Q: What does r²SCAN give for In2MgLi (I4/mmm)?
A: The energy width of the hyperbolic regime is 0.00 eV, the C* is 3, the CIE L* is 87, the a* is 3, the b* (yellowness/blueness) is 1 and the minimum principal-axis plasma energy ħω_p,min is 7.78 eV.

Q: What does phonons at Γ and the response to a field (r²SCAN+rVV10) give for SnCaTe2 (R-3m) (temperature: 300, carriers: holes, doping: 19)?
A: The AMSET input static dielectric constant ε0 is 38.4 and the effective energy of the polar optical phonons is 18 meV.

Task: estimate the r²SCAN result for ThFe2B2 (I4/mmm).
Answer: cell volume per atom 13.0 Å³/atom

Task: estimate the the Bethe-Salpeter equation for an X-ray absorption spectrum (on r²SCAN's bands) result for BeCH4Br2 (Ama2).
Answer: BSE-calculated cross-section σ at the first peak of the beryllium K-edge NEXAFS spectrum 29.6 Mb

Task: estimate the r²SCAN+rVV10 result for β-copper monoiodide (P63mc).
Answer: E_form -0.17 eV atom⁻¹
Experiment gives CuI (F-43m) a formation enthalpy of -16.4 kcal/mol (298 K).

Task: estimate the r²SCAN with independent particles and HSE06's gap, at 589 nm result for B3AsSe6 (Pa-3) (gap: HSE06, wavelength: 589, thickness: 500).
Answer: refractive index at 589 nm (for photon energies below the direct gap) 2.34 and birefringence Δn at 589 nm for a photon energy below the direct gap 0.000

Task: estimate the r²SCAN+rVV10 result for Hf9Mg4Li2N14 (C2/m).
Answer: net spin moment 0.00 μ_B/atom

Task: estimate the r²SCAN+rVV10 result for LiBeF3 (lithium trifluoroberyllate) (R-3).
Answer: cell volume per atom 16.5 Å³/atom

Task: estimate the r²SCAN+rVV10 result for TlKC4 (P-3m1).
Answer: ρ_calc 4.37 g cm⁻³, ΔE vs. competing phases -1 meV per atom, E_coh per atom 5.76 eV atom⁻¹ and N(EF) 0.22 per eV per atom

Task: estimate the r²SCAN+rVV10 result for BeLiKF4 (C2/c).
Answer: E_form -3.26 eV atom⁻¹

Task: estimate the r²SCAN, from the optical spectrum result for BaSrSi4 (I-4m2).
Answer: intraband plasma energy ħω_p 3.24 eV

Q: What does r²SCAN give for YbAlF5 (C2/c)?
A: The E_form is -3.92 eV atom⁻¹.

Task: estimate the r²SCAN result for Tl5Te2Br (I4/mcm).
Answer: ρ_calc 8.23 g cm⁻³, ΔE vs. competing phases -9 meV per atom and E_coh per atom 2.56 eV atom⁻¹

Task: estimate the r²SCAN+rVV10 result for MnKP (P4/nmm).
Answer: VB1–VB2 splitting at the VBM 0.00 eV, minimum CB to CB+1 separation ΔE_min around the CBM 0.00 eV and smallest energy separation to the next band among states near the valence band maximum 0.00 eV

Task: estimate the r²SCAN result for GeOsS (P21/c).
Answer: cell volume per atom 16.1 Å³/atom

Q: What does HSE give for CaSrNF (R3m)?
A: The calculated electronic band gap is 2.91 eV.